Q: What does r2SCAN+rVV10 give for polar Pca2₁ Hf$_{0.5}$Zr$_{0.5}$O$_2$ containing Sr on 9.38% of cation sites together with compensating O-site vacancies on 4.69% of O sites (cell and ions relaxed to zero stress, single Zr$_{15}$Hf$_{14}$Sr$_3$O$_{61}$ SQS cell)?
A: The mean static permittivity (at fixed strain) is 24.5, the static permittivity along the long axis a (at fixed strain) is 21.5, the static permittivity along b (at fixed strain) is 24.5 and the static permittivity along the polar axis c (at fixed strain) is 27.5.

Task: estimate the DFT (PBEsol) result for the rutile polymorph of TiO$_2$ ((001) film at 50% of the full misfit strain on RuO$_2$, space group P42/mnm, ideal rutile axes with a ≤ b, single domain, T = 0 K, constant strain) (remark: the same calculation in r2SCAN+rVV10 missed its lab check; functionals disagree over twofold along one direction; undoped rutile TiO2 comes out much too soft).
Answer: mean static permittivity 354, static permittivity normal to the film 560, static permittivity along a 249, static permittivity along b 249 and static permittivity along c 560

Q: What does r2SCAN meta-GGA give for polar Pca2₁ ZrO$_2$ containing Ba on 3.12% of cation sites together with compensating O-site vacancies on 1.56% of O sites (film orientation (111), 0% biaxial strain, Zr$_{31}$BaO$_{63}$ simulation cell, one quasi-random structure) (remark: not checked against measurements)?
A: The mean static permittivity (at fixed strain) is 26.1, the static permittivity normal to the film (at fixed strain) is 26.4, the mean optical permittivity is 5.00, the static permittivity along the long axis a (at fixed strain) is 22.5, the static permittivity along b (at fixed strain) is 27.5 and the static permittivity along the polar axis c (at fixed strain) is 28.5.

Task: estimate the r2SCAN meta-GGA result for Ca-doped, O-deficient tetragonal Hf$_{0.5}$Zr$_{0.5}$O$_2$ (P42/nmc) with Ca on 9.38% of cation sites and compensating vacancies on 4.69% of O sites (cell and ions relaxed to zero stress, single Zr$_{15}$Hf$_{14}$Ca$_3$O$_{61}$ SQS cell) (remark: the same calculation in r2SCAN+rVV10 missed its lab check; the tetragonal cell is distorted, and is tetragonal only on average; nearer to cubic than to tetragonal).
Answer: mean static permittivity (at fixed strain) 26.6, lowest principal static permittivity (at fixed strain) 22.5, middle principal static permittivity (at fixed strain) 26.8 and highest principal static permittivity (at fixed strain) 30.4

Task: estimate the DFT (PBEsol) result for (Y, Mo) co-doped monoclinic ZrO$_2$ (P21/c) with 12.5% Y and 6.25% Mo on the cation sites (cell and ions relaxed to zero stress, single Zr$_{26}$Y$_4$Mo$_2$O$_{64}$ SQS cell).
Answer: mean static permittivity (at fixed strain) 22.2, lowest principal static permittivity (at fixed strain) 17.6, middle principal static permittivity (at fixed strain) 23.3 and highest principal static permittivity (at fixed strain) 25.6

Q: What does DFT-LDA give for rutile TiO$_2$ with 1 Sc_Ti and 1 H_i per 16-f.u. cell (most stable of the configurations considered, sp. gr. P1, a ≤ b (ideal rutile axes), single domain at 0 K, cell fixed at its stress-free shape and volume) (remark: the same calculation in r2SCAN+rVV10 missed its lab check; the rutile cell can't hold a distortion that may lower it; functionals disagree on how polar it is; the cell is polar, so this may be a frozen ferroelectric's response; undoped rutile TiO2 comes out much too soft)?
A: The mean static permittivity is 171, the static permittivity along a is 115, the static permittivity along b is 140 and the static permittivity along c is 259.

Task: estimate the r2SCAN meta-GGA result for Si-doped m-HfO$_2$ (P21/c), 6.25 cat% Si (coherent with the (111) plane of the polar phase at +1% biaxial strain, in its own most stable orientation, one SQS supercell (Hf$_{30}$Si$_2$O$_{64}$)) (remark: not checked against measurements; the monoclinic phase is strongly distorted).
Answer: mean static permittivity (at fixed strain) 25.4, static permittivity normal to the film (at fixed strain, with its long axis at about 55° to the film's normal, its twofold axis at about 55° to the film's normal and the normal within its acute angle) 22.2, mean optical permittivity 4.46, lowest principal static permittivity (at fixed strain) 16.9, middle principal static permittivity (at fixed strain) 24.7 and highest principal static permittivity (at fixed strain) 34.7

Task: estimate the DFT-LDA result for polar Pca2₁ HfO$_2$ containing Y on 12.5% of cation sites together with compensating O-site vacancies on 3.12% of O sites (film orientation (111), 0% biaxial strain, Hf$_{28}$Y$_4$O$_{62}$ simulation cell, one quasi-random structure) (remark: not checked against measurements).
Answer: mean static permittivity (at fixed strain) 22.8, static permittivity normal to the film (at fixed strain) 22.5, mean optical permittivity 4.99, static permittivity along the long axis a (at fixed strain) 19.7, static permittivity along b (at fixed strain) 23.2 and static permittivity along the polar axis c (at fixed strain) 25.4

Q: What does r2SCAN+rVV10 with PBEsol's Born charges and ε∞ give for perovskite CaTiO3 with 1 Mg for Ti and 1 O vacancy in 8 formula units (lowest arrangement found, stress-free, space group P1, pseudocubic axes a ≤ b ≤ c, single domain at 0 K and fixed strain) (remark: this method missed its lab check; the cell is polar, so this may be a frozen ferroelectric's response; r2SCAN+rVV10 overestimates undoped CaTiO3's permittivity)?
A: The mean static permittivity is 121, the static permittivity along a is 105, the static permittivity along b is 144 and the static permittivity along c is 115.

Q: What does DFT-LDA give for Gd-doped, O-deficient tetragonal HfO$_2$ (P42/nmc) with Gd on 6.25% of cation sites and compensating vacancies on 1.56% of O sites (coherent with the (001) plane of the polar phase at -3% biaxial strain, in its own most stable orientation, one SQS supercell (Hf$_{30}$Gd$_2$O$_{63}$)) (remark: the same calculation in r2SCAN+rVV10 missed its lab check)?
A: The mean static permittivity (at fixed strain) is 33.9, the static permittivity normal to the film (at fixed strain, with its fourfold axis along the film's normal) is 21.1, the lowest principal static permittivity (at fixed strain) is 21.0, the middle principal static permittivity (at fixed strain) is 39.6 and the highest principal static permittivity (at fixed strain) is 41.3.

Task: estimate the DFT (PBEsol) result for Y-doped, O-deficient tetragonal ZrO$_2$ (P42/nmc) with Y on 6.25% of cation sites and compensating vacancies on 1.56% of O sites (coherent with the (111) plane of the polar phase at -2% biaxial strain, in its own most stable orientation, one SQS supercell (Zr$_{30}$Y$_2$O$_{63}$)) (remark: the same calculation in r2SCAN+rVV10 missed its lab check).
Answer: mean static permittivity (at fixed strain) 37.9, static permittivity normal to the film (at fixed strain, with its fourfold axis at about 55° to the film's normal) 44.5, lowest principal static permittivity (at fixed strain) 21.9, middle principal static permittivity (at fixed strain) 37.7 and highest principal static permittivity (at fixed strain) 54.0

Q: What does DFT (PBEsol) give for P42/nmc tetragonal ZrO$_2$:(Ta,N), Ta on 3.12% of cation sites, N on 1.56% of anion sites (cell and ions relaxed to zero stress, single Zr$_{31}$TaO$_{63}$N SQS cell) (remark: the same calculation in r2SCAN+rVV10 missed its lab check)?
A: The mean static permittivity (at fixed strain) is 54.7, the lowest principal static permittivity (at fixed strain) is 20.1, the middle principal static permittivity (at fixed strain) is 68.9 and the highest principal static permittivity (at fixed strain) is 75.1.